We ran PET-MAD-S 1.6 (machine-learned potential) on CGe₅Si₄ (R3m, #160) and found that its volume per atom is 19.5 Å³ per atom.
We ran DFT-PBE on α-zirconium (P6₃/mmc, #194) and found that its average DOS within approximately ±0.2 eV of the Fermi level is 1.056 states/eV per atom.
When B2NAs (P-6m2) (on the lattice of B2NP) is calculated with vdW-DF-C09 (remark: without LO-TO splitting), the highest Γ-point phonon frequency is 1355 cm^-1.
We ran DFT-r2SCAN on CsO₆Ti₂Y (P4/mmm, #123) (pressure: 10 GPa) and found that its theoretical band gap is 1.94 eV.
In experiments on unstrained TiO2 (anatase, I41/amd), the electronic permittivity is 6.25 (at 600 nm), the refractive index is 2.6 (at 589 nm, single value) and the size of the birefringence is 0.073 (at 589 nm, uniaxial negative). When anatase titania (I4₁/amd, #141) ((001) in-plane biaxial strain of +1%) is calculated with PBEsol+D3(BJ), the softest optical mode frequency at q = 0 (negative if unstable) is 126.0 cm^-1, the average electronic part of the relative permittivity is 6.694, the mean long-wavelength refractive index is 2.587 and the birefringence Δn (n_e − n_o) is -0.109.
When an isolated sheet of B₂InN₃ (+1.5% in-plane uniaxial strain perpendicular to the shortest lattice vector) is calculated with DFT (LDA), the electron affinity (EA) is 2.24 eV.
In experiments on W (Im-3m), the shear modulus is 160.6 GPa (293 K), the Young's modulus is 410 GPa (bcc), the C11 is 523 GPa (bcc, single crystal, 298 K) and the C12 is 198 GPa (cubic, single crystal, 293 K). We ran DFT-PBEsol on W (Im-3m) and found that its average DOS within approximately ±0.2 eV of the Fermi level is 0.460 states/eV per atom, its mean carrier speed at the Fermi energy is 8.226 10⁵ m/s, its shear modulus (VRH average) is 158.5 GPa, its E_VRH is 408.8 GPa, its c11 is 547.5 GPa and its c12 is 212.3 GPa.
In the lab, GaP0.25As0.75 (alloy, F-43m) shows an electron mass of 0.15 m_e (5.7e+18 carriers per cm³, 300 K, n-type, reflectivity and Faraday rotation). We ran rSCAN on ordered GaP₀.₂₅As₀.₇₅ (Cm, #8) and found that its effective mass of electrons is 0.07 m0.